Simulation summary

According to transition-state theory on rev-vdW-DF2//r2SCAN+rVV10, the reaction O-AlEt2* + N2O → O-AlEt(OEt)* + N2 (oxidant's insertion; following O-H* + AlEt3 → O-AlEt2* + C2H6; the grafted Al is bonded to one O and one OH of the surface) on α-cristobalite SiO2(101) at a hydroxyl coverage of 4.9 nm⁻² (one OH per silanol Si) (cell area 1.63 nm²) (remark: not checked against measurements) has a lg(r/s⁻¹) per vacant site for reaction from the gas phase at 100 °C and 1 Torr of -12.4, a lg(r/s⁻¹) per vacant site for reaction from the gas phase at 200 °C and 1 Torr of -9.3, a lg(r/s⁻¹) per vacant site for reaction from the gas phase at 300 °C and 1 Torr of -7.2, a lg(r/s⁻¹) per vacant site for reaction from the gas phase at 400 °C and 1 Torr of -5.7, a log10 of the rate constant (s⁻¹) for reaction from the adsorbed state at 100 °C of -5.1 and a log10 of the rate constant (s⁻¹) for reaction from the adsorbed state at 200 °C of -1.5. At the transition-state theory on RPBE//r2SCAN+rVV10 level, the etch step (*Ge)(*GeH)2Ge(OH) + H2O(g) → (*Ge)(*GeH)Ge(OH)2 + *GeH2 (H2O breaking the Ge-Ge chain bond) on Ge(110), with one H on each top Ge atom (1.36 nm² cell) (remark: r2SCAN+rVV10 missed its lab check on barriers) shows a log10 of the rate of passage through the TS in s⁻¹ per free site from the gas-phase reactant at 1 Torr and 25 °C of -36.3, a log10 of the rate of passage through the TS in s⁻¹ per free site from the gas-phase reactant at 1 Torr and 250 °C of -20.0 and a log10 of the rate of passage through the TS in s⁻¹ per free site from the gas-phase reactant at 1 Torr and 600 °C of -11.1. At the transition-state theory on HSE06-D3(BJ)//r2SCAN+rVV10 level, the etch step (*Si)3SiI + HI(g) → (*Si)2SiI2 + *SiH (HI breaking the Si-Si back bond) on Si(111) surface with each topmost Si atom bonded to one H atom (cell area 1.15 nm²) (remark: r2SCAN+rVV10 missed its lab check on barriers) shows a log10 of the rate of passage through the TS in s⁻¹ per free site from the gas-phase reactant at 1 Torr and 25 °C of -29.4, a log10 of the rate of passage through the TS in s⁻¹ per free site from the gas-phase reactant at 1 Torr and 250 °C of -15.6, a log10 of the rate of passage through the TS in s⁻¹ per free site from the gas-phase reactant at 1 Torr and 600 °C of -8.1, a log10 of the rate constant in s⁻¹ for reaction from the adsorbed state at 25 °C of -24.3, a log10 of the rate constant in s⁻¹ for reaction from the adsorbed state at 250 °C of -8.6 and a log10 of the rate constant in s⁻¹ for reaction from the adsorbed state at 600 °C of -0.2. According to transition-state theory on HSE06-D3(BJ)//r2SCAN+rVV10 with a ωB97M-V cluster correction, the etch step (*N)Si(OH)3 + H2O(g) → *NH + Si(OH)4(g) (H2O breaking the last Si-N back bond, with a neighbouring group of the surface as the proton's relay; once the site has reacted with 2 H2O) on OH/NH-terminated β-Si3N4(0001) (6.0 OH/nm², 6.0 NH/nm²) (cell area 1.50 nm²) (remark: r2SCAN+rVV10 missed its lab check on barriers; the reference surface relaxed to a lower form; the surface is metastable, as it has a lower form) has a log10 of the rate of passage through the TS in s⁻¹ per free site from the gas-phase reactant at 1 Torr and 25 °C of -21.4, a log10 of the rate of passage through the TS in s⁻¹ per free site from the gas-phase reactant at 1 Torr and 250 °C of -12.0, a log10 of the rate of passage through the TS in s⁻¹ per free site from the gas-phase reactant at 1 Torr and 600 °C of -7.0, a log10 of the rate constant in s⁻¹ for reaction from the adsorbed state at 25 °C of -19.7, a log10 of the rate constant in s⁻¹ for reaction from the adsorbed state at 250 °C of -6.4 and a log10 of the rate constant in s⁻¹ for reaction from the adsorbed state at 600 °C of 0.7.